monoclinic GeSiO₄(0 0 1) in P2/c, No. 13, film thickness 9.3 Å by HSE03 => calculated smallest direct gap 4.724 eV
C11b tungsten disilicide(1 0 0), film thickness 6.5 Å by DFT-PBE => mean distance to the nearest neighbour 2.555 Å, distance between the film's outermost nuclei 4.792 Å, shortest distance between two atoms 2.544 Å
In2PSb in P3m1, (11-20) surface, 8.7 Å film by DFT-PBEsol => mean distance to the nearest neighbour 2.594 Å, distance between the film's outermost nuclei 7.647 Å, shortest distance between two atoms 2.501 Å
eta-AuSn₄(0 0 1) in Ccce, No. 68, film thickness 13.3 Å by DFT-PBE => work function 4.23 eV
tetragonal AgTe₂Se in I4/mmm, No. 139 by DFT-r2SCAN => density 7.088 g/cm³, mean distance to the nearest neighbour 2.905 Å, lattice constant a 5.809 Å, lattice constant c 6.137 Å, mean distance from Te to its 6 nearest neighbours 2.959 Å, mean distance from Se to its 6 nearest neighbours 2.959 Å
orthorhombic VTaO₄(0 1 0) in Cmmm, No. 65, film thickness 6.7 Å by DFT-PBEsol => work function 4.49 eV
orthorhombic Ti₃NbC₂ in Imm2, No. 44 by PET-MAD-S 1.6 (machine-learned potential) => shear modulus (Hill average) 59.08 GPa, Young's modulus (Hill average) 157.3 GPa, Poisson's ratio (Hill average) 0.331
face-centered cubic thorium(1 1 0), film thickness 10.5 Å by r²SCAN+SOC => density of states within about 0.2 eV of the Fermi level 1.688 states/eV per atom